Calculated properties

With PET-MAD-S 1.6 (machine-learned potential), we obtain for a neutral Pd-on-Sn antisite (4-fold site) in Ba2SrPd4Sn3 (P-4m2) (30-atom cell, from the pure elements) a formation energy of 1.2 eV.

With DFT (PBEsol), we obtain for a neutral Pt-on-Ni antisite (PtNi) (site 1 of 3) in PtNi$_{3}$O$_{6}$ (R3) (40-atom cell, from the pure elements) a formation energy of 1.6 eV.